Calculations on an In atom (neighbours O at 2.05, 2.11, 2.15, 2.17, 2.31 and 2.59 Å; nearest metal Zn at 3.06 Å; 5.27 Å from the defect) at an O vacancy holding one H (charge 0; as H on metal; the missing O was bonded to 1 In, 1 Ga and 1 Zn; nearest metals Ga at 1.9 Å, Zn at 1.9 Å, In at 2.5 Å, Ga at 2.6 Å and In at 2.9 Å) in amorphous form of InGaZnO₄ with HSE06 on r2SCAN geometries (remark: not checked against measurements; a learned potential made the glass; it may ionize in a larger cell; this method's Ga and In couplings were 30 to 70% too small in two measured radicals; the isotropic part lacks core polarization; this form is never the stable one in HSE06) yield an isotropic hyperfine interaction with the indium-115 nucleus of 113 MHz, a ¹¹⁵In HFCC (smallest-magnitude principal component) of 110 MHz, an intermediate-magnitude principal value of the ¹¹⁵In hyperfine tensor of 110 MHz and a ¹¹⁵In A-tensor principal value (largest by absolute value) of 118 MHz.